CuZn2(PO4)2 (P-1) by r²SCAN → electron effective mass 29.00 electron masses
C8H5BrN2S (P-1) by r2SCAN+rVV10 → mean Bader charge (C) 0.22 e, mean Bader charge (H) 0.08 e, mean Bader charge (N) -1.27 e, mean Bader charge (S) 0.30 e, mean Bader charge (Br) 0.06 e
La2AgO4 (I4/mmm) by r²SCAN → states at the Fermi level 0.078 per eV per atom
InNbSeS (P3m1) by r²SCAN → band centre from the Fermi level (filled shells, Se 4p) -3.38 eV, electrons per atom (filled shells, S 3p) 4.4, band centre from the Fermi level (filled shells, S 3p) -3.87 eV
Zr4SiC2Sb (P-6m2) by r²SCAN → elastic constant (C11) 213 GPa, elastic constant (C12) 108 GPa, elastic constant (C13) 114 GPa, elastic constant (C33) 258 GPa, elastic constant (C44) 111 GPa
In2CrGeSe6 (C2/c) by r2SCAN+rVV10 → band centre from the valence band top (filled shells, Ge 4s) -7.60 eV, electrons per atom (filled shells, Ge 4p) 2.1, electrons per atom (filled shells, Se 4p) 4.5, band centre from the valence band top (filled shells, Se 4p) -2.97 eV
Mg6Au5 (Immm) by r²SCAN → formation energy -0.6 eV per atom
SrSn3Br8 (R-3m) by r2SCAN+rVV10 → distance to the next valence band 0.11 eV
Fr2CoCrS4 (Fddd) by r2SCAN+rVV10 → mean Bader charge (Fr) 0.84 e, mean Bader charge (Co) 0.79 e, mean Bader charge (Cr) 1.29 e, mean Bader charge (S) -0.94 e
BiAlO3 (P4mm) by r²SCAN → nearest neighbours (Al–O) 1.77 Å, nearest neighbours (Bi–O) 2.32 Å
Hf2ZrGa2 (P4/mbm) by r²SCAN → plasma frequency 2.55 eV, rms Fermi velocity 2.70 ×10⁵ m/s, resistivity times mean free path 21.8 ×10⁻¹⁶ Ω m², lowest plasma frequency 2.20 eV, highest plasma frequency 2.71 eV, resistivity times mean free path along best axis 19.4 ×10⁻¹⁶ Ω m²
VW14Mo (Cmmm) by r²SCAN → elastic constant (C44) 171 GPa, elastic constant (C55) 142 GPa, elastic constant (C66) 143 GPa
KTl2InCl6 (R-3) by r²SCAN → r2SCAN gap without the coupling 4.11 eV
Tl6Ge2O7 (P-3) by r²SCAN → electrons per atom (filled shells, Ge 4p) 1.0, band centre from the valence band top (filled shells, Ge 4p) -4.71 eV, electrons per atom (filled shells, O 2p) 5.0, band centre from the valence band top (filled shells, O 2p) -3.08 eV
MgFeF4 (C2/c) by r2SCAN+U → electrons per atom (filled shells, Fe 3d) 6.1, band centre from the valence band top (filled shells, Fe 3d) -3.27 eV, electrons per atom (filled shells, F 2p) 5.8, band centre from the valence band top (filled shells, F 2p) -5.17 eV
C13H9BrOS (P21) by r2SCAN+rVV10 → electrons per atom (filled shells, C 2p) 2.8, band centre from the valence band top (filled shells, C 2p) -4.74 eV, electrons per atom (filled shells, H 1s) 0.7, band centre from the valence band top (filled shells, H 1s) -6.02 eV, electrons per atom (filled shells, O 2p) 4.6, band centre from the valence band top (filled shells, O 2p) -3.01 eV
PrNiZn (P-62m) by r²SCAN → shear modulus 28.5 GPa, Young's modulus 76.5 GPa, Poisson ratio 0.34, density 7.62 g/cm³, hydrostatic bulk modulus 80.8 GPa, universal anisotropy index 0.42
ScZr4Zn (P4/mmm) by r²SCAN → shear modulus 36.3 GPa, Young's modulus 95.5 GPa, Poisson ratio 0.31, density 5.96 g/cm³, hydrostatic bulk modulus 85.8 GPa, universal anisotropy index 1.3
Ta3Ru2 (P4/mmm) by r²SCAN (remark: metallic, and in good metals electrons carry most of the heat) → bulk over shear modulus 4.59, longitudinal sound speed 4.60 km/s, transverse sound speed 1.89 km/s, mean sound speed 2.14 km/s, Debye temperature 252 K, minimum lattice thermal conductivity 0.73 W/(m K)
Be2Si2As3P (C2) by r²SCAN → shear modulus 67.0 GPa, Young's modulus 160 GPa, Poisson ratio 0.20, density 3.73 g/cm³, hydrostatic bulk modulus 87.7 GPa, universal anisotropy index 0.28
Ni2AgIn2 (P4/mbm) by r²SCAN → states at the Fermi level per eV per atom of its element (Ni 3d) 0.57, states at the Fermi level per eV per atom of its element (Ag 4d) 0.051, states at the Fermi level per eV per atom of its element (In 5s) 0.051, states at the Fermi level per eV per atom of its element (In 5p) 0.35
Ti4Zn5Al2 (P2/m) by r²SCAN → mean Bader charge (Ti) 0.99 e, mean Bader charge (Zn) -0.68 e, mean Bader charge (Al) -0.27 e
NdTiGe (P4/nmm) by r²SCAN → interband ε2 (3 eV) 11, interband ε2 (5 eV) 8.9
Ta2V3Sn (P63/mmc), 119Sn Mössbauer spectrum by r²SCAN → isomer shift against CaSnO3 or SnO2 (Sn) 1.45 mm/s, quadrupole splitting (Sn) 0.82 mm/s, field gradient Vzz (Sn) -9.93 ×10²¹ V/m², field gradient's asymmetry (Sn) 0.00
Cu3Ir4O12 (Im-3) by r2SCAN+U → states at the Fermi level per eV per atom of its element (Cu 3d) 0.052, states at the Fermi level per eV per atom of its element (Ir 5d) 1.00, states at the Fermi level per eV per atom of its element (O 2p) 0.30
La2In3NpTe6 (C2/m) by r2SCAN+rVV10 → largest spin moment within a sphere 3.83 μB
Ba2BiUS6 (C2/m) by r2SCAN+rVV10 → mean Bader basin volume (Ba) 28.4 Å³, mean Bader basin volume (Bi) 20.6 Å³, mean Bader basin volume (U) 18.1 Å³, mean Bader basin volume (S) 30.6 Å³
CuGaTeS (Cc) by r²SCAN → band centre from the valence band top (filled shells, Te 5s) -11.70 eV, electrons per atom (filled shells, Te 5p) 4.4, band centre from the valence band top (filled shells, Te 5p) -3.21 eV, electrons per atom (filled shells, S 3p) 4.7, band centre from the valence band top (filled shells, S 3p) -4.48 eV
Ti2Au6Zn (C2/m) by r²SCAN → volume 17 Å³ per atom
Y5AsTe5 (C2/m) by r2SCAN+rVV10 → band centre from the Fermi level (filled shells, Te 5s) -12.15 eV, electrons per atom (filled shells, Te 5p) 4.6, band centre from the Fermi level (filled shells, Te 5p) -3.75 eV
LaMgGeF (P4/nmm) by r2SCAN shifted to the HSE06 gap → calculated onset above band gap 0.17 eV, onset of direct absorption at 10 per μm 1.50 eV, direct absorption at 589 nm 38 per μm, efficiency of an ideal solar cell 0.5 μm thick by direct absorption 9.5 %
NiTiVS4 (Imma) by r²SCAN → states at the Fermi level 0.33 per eV per atom